Q: What does r²SCAN+rVV10 give for amorphous Nb-Zr-Y-Sc-O (cation ratio Nb:Zr:Y:Sc = 34:30:20:16) (remark: a learned potential made the glass)?
A: The density ρ is 5.007 g/cc, the Young's modulus E is 105 GPa, the mean number of nearest neighbours around a cation is 6.33, the mean bond distance is 2.125 angstrom and the per-atom formation energy is -3.43 eV/atom.

Q: What does r²SCAN+rVV10 give for amorphous silicon-tellurium-selenium (11 at.% Si, 59 at.% Te and 30 at.% Se) (remark: a learned potential made the glass)?
A: The density ρ is 4.962 g/cc, the Young's modulus E is 16.3 GPa, the mean coordination number (MCN) is 2.33, the mean bond distance is 2.591 angstrom and the per-atom formation energy is -0.0397 eV/atom.

Q: What does r²SCAN+rVV10 give for amorphous Al-La-Hf-Ti-O (cation ratio Al:La:Hf:Ti = 42:36:11:11) (remark: a learned potential made the glass)?
A: The density ρ is 5.229 g/cc, the Young's modulus E is 101 GPa, the mean number of nearest neighbours around a cation is 5.60, the mean bond distance is 2.163 angstrom and the per-atom formation energy is -3.51 eV/atom.

Task: estimate the r²SCAN+rVV10 result for amorphous Hf-Y-Ta-O (cation ratio Hf:Y:Ta = 59:31:10) (remark: a learned potential made the glass).
Answer: density ρ 8.124 g/cc, Young's modulus E 130 GPa, mean number of nearest neighbours around a cation 6.49, mean bond distance 2.167 angstrom and per-atom formation energy -3.71 eV/atom